| Compound | System | Functional | Remark | Ru-F distance at the transition state (a bond that the reaction forms) [Å] | Ru-F distance at the transition state (a bond that the reaction breaks, shorter of two) [Å] | Ru-F distance at the transition state (a bond that the reaction breaks, longer of two) [Å] | Lower bound on the transition state's imaginary frequency [cm-1] |
|---|---|---|---|---|---|---|---|
| Ru(0001) with a terrace F coverage of 1.0 nm⁻² | etch step *RuF3 + *F → RuF4(g) (the Ru is an adatom, and takes F from the terrace), lateral cell area of 1.01 nm² | r2SCAN+rVV10 | a structure isn't fully relaxed | 2.12 | 3.06 | 4.64 | 91 |